Formula; Symmetry; Case; Functional; Surface energy [J/m²]
Pd2Ag5; #15; (001) slab, film 7.3 angstroms in thickness; PET-OMat-S (machine-learned potential); 1.09